NF3 on fluorinated m-HfO2(-111), surface F density 18.3 × 10¹⁴ cm⁻², molecular adsorbate, areal density 0.76 nm⁻²
functional: r²SCAN+rVV10
remark: the surface is metastable, as it has a lower form
shortest bond length between an N atom of the adsorbate and an Hf atom of the surface: 3.12 Å
largest adsorption-induced change in F-N bond length: -0.014 Å